Formula & Space group & System & Functional & Remark & Result \\
\hline
Ge-Si oxidation in Ge(OH)3-SiH3 (cluster model for SiGe) by peroxyethanoic acid with added HF, aqueous & - & 3 extra explicit H2O, preassociated etchant at 1 mol/L, multistep oxidation & LC-ωPBE-D3(BJ)/SMD//B3LYP-D4 & this method missed its lab check & Gibbs energy of the ninth transition state relative to the separated reactants (Ge-O forms, O-O breaks and 3 H transfers, 25 °C) 74.3 kJ/mol; Gibbs energy of the product complex relative to the separated reactants (25 °C) -449.1 kJ/mol \\
diamond(100)-(2×1), with one H on each dimer atom, after adsorbing 1.0 HCl per nm² & - & removal of one surface atom as CH2(g), 1.01 nm² cell & rev-vdW-DF2//r2SCAN+rVV10 & not checked against measurements; a rebuilt layer, which a real surface needn't reach; an upper bound & removal energy (at the easiest site found, with any ligands taken from the surface) 5.97 eV \\
H-terminated Ge(110) except at the reaction site & - & reaction PH2* + H* → PH* + H2(g) (elimination from an adsorbed fragment; the group's H leaves with the other site's H) at two bonded surface atoms (Ge-PH2 and Ge-H), 1.36 nm² supercell & r2SCAN+rVV10 & not checked against measurements & reaction energy (to the separated products, at the best site found) 1.54 eV \\
diffusion of the pair of substitutional Si and a vacancy on Al sites along the Σ3 (112)[1-10] symmetric tilt grain boundary in L12 Al3Sc & - & - & PBEsol & not checked against measurements & segregation energy from the same defect in bulk Al3Sc (negative if bound) -0.85 eV \\
the reaction Al(Cp)* → Al* + (Cp)* on Al-terminated NiAl(100) & - & - & RPBE//rev-vdW-DF2 & an adsorbate's ring lies on the surface, and has nearly left its metal; the barrier may be far too high, as the path may not begin at the reactant's lowest pose & activation barrier from the adsorbed reactant 0.51 eV \\
a-Ga-Zn-O (cation ratio Ga:Zn = 1:1) & - & Ga atom (neighbours O at 1.77, 1.82 and 1.88 Å; H at 1.60 Å; nearest metal Zn at 2.93 Å; 1.59 Å from the defect) at an O vacancy holding one H (charge +1; as H on metal; the missing O was bonded to 2 Ga and 1 Zn; nearest metals Ga at 1.6 Å, Ga at 2.0 Å, Zn at 2.5 Å, Zn at 3.1 Å and Zn at 3.3 Å) & HSE06 ΔSCF on r2SCAN geometries & not checked against measurements; a learned potential made the glass; without the cell's charged background, about 0.2 eV higher per unit of positive charge & core-level Ga 2p binding-energy shift (relative to its element's mean in the defect-free film) 0.25 eV \\
Nb-doped InGaZnO4 (R3m, 4% of Ga sites, 4.9×10²⁰ cm⁻³) & - & Ga/Zn layer-ordered crystal, periodic neutral dopants on C_s sites, pristine r2SCAN cell, no SOC & r²SCAN & not checked against measurements & shift on doping of the lowest level into which the valence band edge splits -0.421 eV; spectral weight of the lowest level into which the valence band edge splits 8 %; shift on doping of the second-lowest level into which the valence band edge splits -0.004 eV; spectral weight of the second-lowest level into which the valence band edge splits 89 % \\
AlP & F-43m & (100) surface, 19.2 Å slab, relaxed in the 1×1 cell, cut between atomic planes 1.37 Å apart, with Al outermost on one side and P on the other, on the side cut with P outermost, for the outermost P atom & r²SCAN & may depend on the slab's thickness & outward displacement from the bulk site -0.08 Å; lateral displacement from the bulk site 0.35 Å; Bader charge -1.12 e; shortest P-Al distance 2.347 Å; atomic magnetic moment 0.12 μB \\
InGaZnO4 & P2/m & N–Li defect pair (N_O–Li_Zn), ordered-cation cell, O site, neighbours 2 Ga + 2 Zn, d_avg = 2.03 Å, M = 0 μB (q = 0), M = 1 μB (q = -1), metastable at q = 0 & HSE06 & one charge is never the lowest (negative U); a lower electronic state was found; such values missed their lab check & relaxation energy (charge 0, from the geometry of charge -1) 0.64 eV; Huang Rhys factor (charge 0, from the geometry of charge -1) 16; effective phonon energy (charge 0, along the 0/-1 configuration coordinate) 30 meV; relaxation energy (charge -1, from the geometry of charge 0) 0.77 eV; Huang Rhys factor (charge -1, from the geometry of charge 0) 19; effective phonon energy (charge -1, along the 0/-1 configuration coordinate) 34 meV \\
monoclinic ZrO2 & P21/c & C on O's site next to Mg on Zr's site, charge -1, spin 1/2, on the O site with 3 Zr at a mean 2.09 Å, about C1 symmetry, nucleus: O with 1 C at 1.40 Å, 1 Mg at 2.05 Å and 2 Zr at 2.12 to 2.53 Å, 1.4 Å from the atom with the most spin & r2SCAN on HSE06 geometries & this charge is never the stable one; in a test radical the isotropic part was over 25% off the all-electron value & isotropic ¹⁷O hyperfine coupling a -26.3 MHz; axial ¹⁷O hyperfine coupling b (A∥ = a + 2b) -21.2 MHz \\
Al (111) surface, no adsorbates & - & etch step CH3F(g) → CH3 (on 1 Al) + F (on 1 Al) (CH3F breaking its C-F bond), 1.10 nm² supercell & r2SCAN+rVV10 & not checked against measurements & adsorption energy before reaction (negative if bound) -0.20 eV; reaction energy (from the separated reactants to the product) -2.05 eV \\
GaF3(01-12) at its fivefold site & - & ligand transfer F* + BCl3 → Cl* + BFCl2, which hands Cl to a top Ga atom (originally bonded to 5 F; already with 1 Cl in place of as many F), 2.01 nm² cell & RPBE//r2SCAN+rVV10 & not checked against measurements & adsorption energy before reaction (negative if bound) 0.09 eV \\
2H-AlN & - & S–Ge defect pair (S_N–Ge_Al), charge -1, spin 1/2, about Cs symmetry, nucleus: Al with 4 N at 1.86 to 1.91 Å, 3.18 Å from the atom with the most spin, mean of 2 alike & PBEsol on HSE06 geometries & the isotropic part lacks core polarization & isotropic ²⁷Al hyperfine coupling a 9.98 MHz; axial ²⁷Al hyperfine coupling b (A∥ = a + 2b) 0.45 MHz \\
anatase TiO2(101) with a fluorinated surface of 5.2 terminal and 5.2 bridging F per nm² & - & etch step *TiF2 + HCl(g) → *TiF2-Cl + H (on 1 O) (HCl splitting its H-Cl bond), cell area 1.16 nm² & r2SCAN+rVV10 & - & Ti-Cl distance at the transition state (a bond that the reaction forms) 2.54 Å; Cl-H distance at the transition state (a bond that the reaction breaks) 1.58 Å; lower bound on the transition state's imaginary frequency 365 cm-1 \\
the reaction SiH3CH3* → CH3* + SiH3* on Si-terminated TaSi2(10-12) precovered with 17.7 Ta per nm² & - & 1.53 nm² cell & harmonic transition-state theory on r2SCAN+rVV10//rev-vdW-DF2 & the same calculation in rev-vdW-DF2 missed its lab check on clean surfaces' barriers; it may split as it lands; the layer has a lower arrangement that the search missed; the barrier may be too high, as the path starts above the reactants' lowest state & log10 of the forward rate constant in s⁻¹ (200 °C) 4.2; log10 of the forward rate constant in s⁻¹ (300 °C) 5.7; log10 of the forward rate constant in s⁻¹ (400 °C) 6.8 \\
NiSi & Pnma & suspended (010)-oriented film, 3 nm in thickness,, 18 atomic layers thick, top surface covered by an ordered hydrogen overlayer at 3.5 atoms nm⁻² & r²SCAN & this method missed its lab check on elements' work functions & work function (mean of the top and bottom faces) 4.81 eV \\
pristine β-Si3N4(0001) & - & C atom (bonded to 3 H and Pt; C-Pt 2.03 Å; one of 2 alike) of intact adsorbed Pt(MeCp)Me3, adsorbate coverage of 0.67 per nm² & PBEsol ΔSCF on r2SCAN+rVV10 geometries & not checked against measurements; the surface is metastable, as it has a lower form; partly dissociated, with a bond stretched by over 18%; at best metastable, as a reacted form is lower & core-level C 1s binding-energy shift (relative to C bonded to 3 H and Pt in gaseous Pt(MeCp)Me3) -0.01 eV \\
m-HfO2 & - & N–Sn defect pair (N_i–Sn_Hf), ground-state configuration in each charge state & DD-r2SCAN & the supercell may bias an open shell's anisotropy; not checked against measurements & lowest principal value of the elastic dipole (positive if it expands the crystal) (charge 0) -4.4 eV; middle principal value of the elastic dipole (positive if it expands the crystal) (charge 0) 9.1 eV; highest principal value of the elastic dipole (positive if it expands the crystal) (charge 0) 13.9 eV \\
bare Mo(211) following bromine adsorption, 6.2 × 10¹⁴ cm⁻² Br added & - & 0.97 nm² supercell & r2SCAN+rVV10 & r2SCAN+rVV10's magnetism here may be an artefact & number of broken back bonds in the cell 0 \\
a-In-Ga-O (cation ratio In:Ga = 1:5) & - & Ga atom (neighbours O at 1.85, 1.86, 1.89, 1.91 and 2.05 Å; nearest metal Ga at 2.79 Å; 2.59 Å from the defect) at interstitial H (charge +1; as a hydroxyl; nearest metals Ga at 2.3 Å, Ga at 2.6 Å, Ga at 2.8 Å, Ga at 2.8 Å and Ga at 2.8 Å) & LAK on r2SCAN geometries & such values missed their lab check; a learned potential made the glass & quadrupole coupling C_Q of ⁷¹Ga -5.1 MHz; field-gradient asymmetry η 0.45 \\
(101) surface of α-cristobalite SiO2 with a single-silanol density of 4.9 nm⁻² & - & C atom (in C10H10O3Y; bonded to H, O and 2 C; one of 2 alike) of the adsorbed product of the step O-Y(C5H5)2* + O3 → O-Y(C5H5)(C5H5O3)* (earlier: YCp3 binds at O-H and loses Cp as CpH), adsorbate coverage of 0.61 per nm² & PBEsol ΔSCF on r2SCAN+rVV10 geometries & its lab check passed, but had no case like this; the product may have lower forms & core-level C 1s binding energy (from the vacuum level of the adsorbate-free surface, calibrated to one measured line) 291.70 eV \\
aqueous cleavage of the Si-O bond of Si(C(CH3)3)(CH3)2-OSiH3 (a cluster model of a silylated oxide or low-k film) by H3PO4 & - & microsolvated by 3 additional H2O, c(etchant) = 1 mol/L, direct path without an adduct & B3LYP-D4/C-PCM & this method missed its lab check & Gibbs energy rise at 25 °C (between the two points that set ωB97M-V's barrier) 136.0 kJ/mol \\
Al3O3N glass & - & reaction Al-N + NH3 → Al-NH2 + H-N of one molecule with one Al-N bond, lowest located in a site search for this bond type & PBE0-D3(BJ) on r2SCAN+rVV10 geometries & barely checked against measurements; a learned potential made the glass; probably about 0.2 eV too low, to judge by coupled cluster on molecules; the search is unsure in glasses with a metal; the molecule may have easier ways to react & transition-state energy (relative to the free gas and the empty glass) 0.95 eV \\
dissociation of adsorbed CH3CH(CH3)OH into adsorbed CH3CH(CH2)OH and H on the Ru(0001) surface precovered with 1.9 MeCp ligands per nm² & - & supercell area of 1.59 nm² & RPBE//rev-vdW-DF2 & the clean surface's cell may differ in width & energy of the transition state less that on the clean surface, both relative to the gas 0.55 eV \\
aqueous cleavage of the Si-O bond of Si(OH)3-OPO(OH)2 (a cluster model of phosphosilicate glass) by OH⁻ with N(CH3)4⁺ & - & 3 additional explicit water molecules, 1 M preassociated etchant, alternative associative pathway, not the lowest path found & PBE0-D3(BJ)/SMD//B3LYP-D4 & this method missed its lab check & Gibbs energy barrier at 25 °C (largest rise from the reactants or any minimum reached first) 56.1 kJ/mol \\
bixbyite In2O3 & Ia-3 & Mo–Ga defect pair (Mo_In–Ga_In), charge +2, spin 1/2, on the In site with 6 O at a mean 2.19 Å and the In site with 6 O at a mean 2.19 Å, about C1 symmetry, nucleus: In with 6 O at 2.12 to 2.29 Å, 3.38 Å from the atom with the most spin & PBEsol on HSE06 geometries & - & quadrupole coupling eQVzz/h of ¹¹⁵In 122 MHz; net spin on the atom (in its Voronoi cell) 0.016 electrons \\
amorphous phase of In-Ga-Zn-O with 1:4:1 cation stoichiometry & - & In atom (with a share of the trapped electrons; neighbours O at 2.12, 2.14 and 2.15 Å; nearest metal Ga at 2.72 Å; 3.57 Å from the defect) at interstitial H (charge -1; as a hydroxyl; nearest metals Ga at 2.5 Å, Ga at 2.5 Å, Ga at 2.7 Å, Ga at 2.9 Å and Zn at 2.9 Å) & r²SCAN & such values missed their lab check, which had only other elements; a learned potential made the glass; metals trap two of the electrons, and in HSE06 such forms are almost never as stable as charge +1; includes a lasting rearrangement of the glass & quadrupole coupling C_Q of ¹¹⁵In -322 MHz; field-gradient asymmetry η 0.35 \\
bulk crystalline YF3 & Pnma & etch reaction YF3(s) + HBr(g) → YF2Br(g) + HF(g) & r2SCAN+rVV10 & - & overall reaction energy per atom removed 4.75 eV \\
corundum (Al2O3) & - & O–La defect pair (O_i–La_Al), charge state -2 & r²SCAN & such values missed their lab check & initial-state O 1s binding-energy shift from the perfect crystal (one atom 1.2 Å from the defect's centre) -0.73 eV; initial-state O 1s binding-energy shift from the perfect crystal (one atom 1.6 Å from the defect's centre, the lower in value of 2 sorts there) -2.19 eV; initial-state O 1s binding-energy shift from the perfect crystal (one atom 1.6 Å from the defect's centre, the higher in value of 2 sorts there) -2.04 eV; initial-state O 1s binding-energy shift from the perfect crystal (one atom 2.7 Å from the defect's centre) -1.02 eV; initial-state O 1s binding-energy shift from the perfect crystal (one atom 3.1 Å from the defect's centre) -1.07 eV; initial-state O 1s binding-energy shift from the perfect crystal (one atom 3.5 Å from the defect's centre) -1.62 eV \\
GeO2 glass & - & reaction Ge-O + CH3OH → Ge-OCH3 + H-O of one molecule with one Ge-O bond, at the TS of a reactive Ge–O bond of 1.77 Å, one chosen for a low product, attacked Ge bound to 4 O, leaving O bound to 2 Ge, angle 111° to the bond & r2SCAN+rVV10 & a learned potential made the glass; other bonds change too; the attacked bond doesn't fully break & Bader charge of the attacked Ge 2.54 e; Bader charge of the leaving O -1.24 e; Bader charge of the molecule's O -1.21 e; Bader charge of the transferred H 0.66 e \\
(001) face of silicon (2×1 structure, rest of the surface covered with H) & - & band of the symmetric Si-H stretch of SiH2 bonded to Cl and Si (one mode per cell) at the reacting site after the step SiH2Cl2(g) → SiH2Cl* + Cl* (at the two atoms of one dimer (bare Si and bare Si)), 2.4 nm² surface cell & r2SCAN+rVV10 & not checked against measurements; the product may have lower forms & infrared intensity (per cell, field normal to the surface) 4.5 km/mol \\
rhombohedral BaTiO3 & - & substitutional Ta on the Ba site & HSE06 & - & zero phonon line (hole capture at charge +2) 3.28 eV; relaxation energy (hole capture at charge +2) 0.80 eV; mean phonon energy (hole capture at charge +2) 86 meV; lower bound on the Huang Rhys factor (hole capture at charge +2) 9.2; classical barrier to nonradiative capture (hole capture at charge +2) 1.93 eV; emission peak if radiative (hole capture at charge +2) 2.48 eV \\